{"formula": "La2Hf2O7 glass", "case": "reaction La-O + NH3 → La-NH2 + H-O of one molecule with one La-O bond, at a representative 2.55 Å La–O bond, with the attacked La coordinated by 8 O, and the leaving O by 1 Hf and 3 La at 101°, 111° and 115° to that bond", "xc": "r2SCAN+rVV10", "remark": "barely checked against measurements; a learned potential made the glass; other bonds change too; probably about 0.2 eV too low, to judge by coupled cluster on molecules; the search is unsure in glasses with a metal; the attacked bond doesn't fully break; a higher saddle may lie on the way", "reaction barrier measured from the molecule's most stable state beside the bond [eV]": 0.15}
{"formula": "grain-boundary diffusion of Zn along the (10-12)[1-210] symmetric tilt boundary of hcp Ru", "xc": "DFT (PBEsol)", "remark": "the same calculation in r2SCAN missed its lab check", "segregation energy relative to the most stable site in bulk Ru (negative = favourable) [eV]": -0.59}
{"formula": "InGaZnO4 (R3m) doped with zirconium to 4.9×10²⁰ atoms/cm³ (4% of the indium sites)", "case": "periodically doped crystal, Ga and Zn segregated by layer, neutral dopants, cell held at the pristine r2SCAN size and shape, no spin-orbit interaction", "xc": "LAK on r2SCAN geometries", "remark": "not checked against measurements", "impurity scattering potential for electrons (rms matrix element times cell volume) at q = 0.50 Å⁻¹ and 0.80 eV from the conduction band edge [eV Å³]": 27}
{"formula": "2H-WSe2:Cl (P63/mmc, [Cl] = 3.2×10²⁰ cm⁻³, 1% of Se sites)", "case": "periodically doped bulk layered solid, neutral dopants, cell held at the pristine r2SCAN+rVV10 size and shape, no spin-orbit interaction", "xc": "TASK on r2SCAN+rVV10 geometries", "remark": "not checked against measurements", "ΔE on doping (lowest sublevel of the split CB edge, majority spin) [eV]": -0.071, "spectral weight of the lowest-energy component of the split conduction band edge E_c for majority-spin electrons [%]": 69, "change in energy on doping of the second-lowest component of the split majority-spin conduction band edge [eV]": 0.009, "spectral weight of the second-lowest CBM-derived level (majority spin) [%]": 15, "shift on doping of the third-lowest level of the split conduction band edge (majority spin) [eV]": 0.052, "spectral weight of level 3 (third-lowest in energy) of the split conduction band edge, majority spin [%]": 7}
{"formula": "the reaction Ni(tmeda)Cl* + Al(C2H5)3Cl* → Ni(tmeda)(C2H5)Cl* + Al(C2H5)2Cl* on Al-terminated NiAl(100)", "case": "tmeda: tetramethylethylenediamine", "xc": "harmonic transition-state theory on RPBE//rev-vdW-DF2", "remark": "close to its periodic image, so may depend on the cell's size; a much lower path may exist; only an estimate, as no saddle converged; further bonds break past the saddle", "log10 of the forward rate constant in s⁻¹ at 200 °C, per site at unit coverages": -23.6, "log10 of the forward rate constant in s⁻¹ at 300 °C, per site at unit coverages": -17.5, "log10 of the forward rate constant in s⁻¹ at 400 °C, per site at unit coverages": -13.3}
{"formula": "non-crystalline In–Ga–Zn oxide with [In]:[Ga]:[Zn] = 1:4:1", "case": "O atom (bonded to 3 Ga; 2.85 Å from the defect) (the lower in shift of 2 such) at an O vacancy holding one H (charge +1; as H on metal; the missing O was bonded to 3 Ga; nearest metals Ga at 1.7 Å, Ga at 1.9 Å, Ga at 2.4 Å, Ga at 3.6 Å and Ga at 3.8 Å)", "xc": "DFT (r2SCAN)", "remark": "not checked against measurements; a learned potential made the glass; without the cell's charged background, about 0.2 eV higher per unit of positive charge; with the core hole its sign may differ", "O 1s BE shift (initial state only) vs. mean O BE of the defect-free film [eV]": -0.34, "initial-state contribution to the O 1s binding energy shift, referenced to the same atom with no defect present [eV]": 0.17}
{"formula": "wurtzite GaN", "sg": "P63mc", "case": "interstitial Au, charge +2, spin 1/2, about Cs symmetry, nucleus: Ga with 4 N at 1.89 to 1.93 Å, 1.89 Å from the atom with the most spin, mean of 2 alike", "xc": "hybrid DFT (HSE06)", "remark": "the isotropic part lacks core polarization", "Fermi contact term for ⁶⁹Ga [MHz]": -78.0, "⁶⁹Ga anisotropic hyperfine parameter b (A∥ = a + 2b) [MHz]": 0.83}
{"formula": "NbI5 adsorbed on Si-terminated NbSi2(10-12) precovered with 13.7 Si per nm²", "case": "1.53 nm² cell", "xc": "RPBE//rev-vdW-DF2", "remark": "the same calculation in rev-vdW-DF2 missed its lab check on clean surfaces; the surface itself rearranges; an adsorbed state may be short-lived; it may split as it lands; the layer has a lower arrangement that the search missed", "ΔE_ads relative to the clean surface (positive = weaker adsorption) [eV]": 0.71}